Computed values

2H-copper scandium oxide, (10-10) slab / r2SCAN / E_vac − E_VBM: 4.91 eV
monoclinic CuCdAlS3 (space group Cm), (010) slab / r2SCAN / E_vac − E_VBM: 5.39 eV
3C-carborundum (space group F-43m), (110) slab / r2SCAN / E_vac − E_VBM: 5.66 eV; vs experiment: SiC (cubic, F-43m): ionisation energy = 7 eV (photoemission threshold)
NaSr3RuO6 (space group R-3c), (11-20) surface / r2SCAN / E_vac − E_VBM: 3.23 eV
monoclinic Cs2TaNiSe4 (space group C2/c), (001) slab / r2SCAN+rVV10 / E_vac − E_VBM: 3.67 eV
BaLa2O4 (space group Fd-3m), (311) surface / r2SCAN / E_vac − E_VBM: 3.42 eV
CuIn2PSe2 (space group I-4m2), (001) surface / r2SCAN / E_vac − E_VBM: 5.05 eV
rhombohedral ordered HgSe0.2S0.8 (space group R3m), (11-20) slab / r2SCAN+rVV10 / E_vac − E_VBM: 5.69 eV
tetragonal ordered Hg0.75Cd0.25Te (space group I-42m), (001) slab / r2SCAN+rVV10 / E_vac − E_VBM: 5.36 eV
KMg2Cd2As3 (space group R-3m), (10-14) surface / r2SCAN / E_vac − E_VBM: 3.80 eV
triclinic Cu4Mo5O17 (space group P-1), (100) slab / r2SCAN / E_vac − E_VBM: 5.84 eV
hexagonal lanthanum(III) oxide (space group P-3m1), (01-11) slab / r2SCAN+rVV10 / E_vac − E_VBM: 5.05 eV
Sr2Hf3S8 (space group C2/m), (100) surface / r2SCAN / E_vac − E_VBM: 6.76 eV
wurtzite-stannite Ag2ZnGeS4, (110) slab / r2SCAN+rVV10 / E_vac − E_VBM: 5.73 eV
monoclinic Li3Nd2(BO3)3 (space group P21/c), (100) slab / r2SCAN (remark: 4f levels left out) / E_vac − E_VBM: 5.11 eV
cubic NaPrTe2 (space group Fd-3m), (100) slab / r2SCAN+rVV10 (remark: 4f levels left out) / E_vac − E_VBM: 5.09 eV